Σ11 (110) twist grain boundary in fcc Cu by LAK + Landauer transport (remark: the same calculation in r2SCAN missed its lab check) => resistance–area product (RA) 0.229 fΩ m², R̄ 21.1 %, G/A (Landauer) 0.9234 ×10¹⁵ S/m²
asymmetric 45.0° grain boundary (4 -4 1)/(-1 -14 10) (Σ99) in fcc Ir by PBEsol + Landauer transport (remark: the same calculation in r2SCAN missed its lab check) => resistance–area product (RA) 0.671 fΩ m², average reflection probability R for electrons incident from the (4 -4 1) grain 57.6 %, average reflection probability R for electrons incident from the (-1 -14 10) grain 58.0 %, G/A (Landauer) 0.8605 ×10¹⁵ S/m²
the C54 TiSi2(001) / 3.4 F atoms per nm² / C54 TiSi2(001) junction, listed from the bottom up, close-packed rows parallel, with a the shortest axis and c the longest by r2SCAN + Landauer transport (remark: this method missed its lab check on sharp joins of pure metals; an idealized interface) => resistance–area product (RA) 2.00 fΩ m², R̄ 51.8 %, G/A (Landauer) 0.2595 ×10¹⁵ S/m²
Σ31 (7-32)[11-2] symmetric tilt grain boundary in fcc Rh by PBEsol + Landauer transport (remark: the same calculation in r2SCAN missed its lab check) => resistance–area product (RA) 0.338 fΩ m², R̄ 44.2 %, G/A (Landauer) 1.307 ×10¹⁵ S/m²
Σ19 (532)[-111] symmetric tilt grain boundary in bcc W by PBEsol with spin–orbit coupling + Landauer transport (remark: the same calculation in r2SCAN missed its lab check) => resistance–area product (RA) 1.31 fΩ m², R̄ 50.5 %, G/A (Landauer) 0.3856 ×10¹⁵ S/m²
(30-31)[1-210] symmetric tilt grain boundary in AlB2-type TiB2 by LAK + Landauer transport (remark: the same calculation in r2SCAN missed its lab check on pure metals' clean boundaries) => resistance–area product (RA) 3.80 fΩ m², R̄ 57.6 %, G/A (Landauer) 0.1516 ×10¹⁵ S/m²
(431) twin boundary in θ-CuAl2 by PBEsol + Landauer transport (remark: the same calculation in r2SCAN missed its lab check on pure metals' clean boundaries; may include another fault beside the boundary) => resistance–area product (RA) 1.22 fΩ m², R̄ 53.6 %, G/A (Landauer) 0.4412 ×10¹⁵ S/m²
the Σ9 (110)/(-7-78)[1-10] asymmetric tilt grain boundary in bcc Mo by PBEsol + Landauer transport (remark: the same calculation in r2SCAN missed its lab check) => resistance–area product (RA) 0.958 fΩ m², average reflection probability R for electrons incident from the (110) grain 53.0 %, average reflection probability R for electrons incident from the (-7-78) grain 54.9 %, G/A (Landauer) 0.5631 ×10¹⁵ S/m²
hcp Ru (31-44) twin boundary by LAK + Landauer transport (remark: the same calculation in r2SCAN missed its lab check) => resistance–area product (RA) 0.610 fΩ m², R̄ 50.4 %, G/A (Landauer) 0.8260 ×10¹⁵ S/m²
Σ19 (116)[1-10] symmetric tilt grain boundary in CsCl-type IrAl by r2SCAN + Landauer transport (remark: this method missed its lab check on pure metals' clean boundaries; may not be converged) => resistance–area product (RA) 5.23 fΩ m², R̄ 62.5 %, G/A (Landauer) 0.1195 ×10¹⁵ S/m²
fcc-Al Σ9(114) GB (symmetric tilt, [1-10] axis) by r2SCAN + Landauer transport (remark: this method missed its lab check) => resistance–area product (RA) 0.330 fΩ m², R̄ 32.4 %, G/A (Landauer) 0.9798 ×10¹⁵ S/m²
asymmetric (1 0 0)/(0 1 0) GB (θ = 90°) in NiSi with the MnP structure by r2SCAN + Landauer transport (remark: this method missed its lab check on pure metals' clean boundaries) => resistance–area product (RA) 1.95 fΩ m², average reflection probability R for electrons incident from the (1 0 0) grain 56.0 %, average reflection probability R for electrons incident from the (0 1 0) grain 51.1 %, G/A (Landauer) 0.2748 ×10¹⁵ S/m²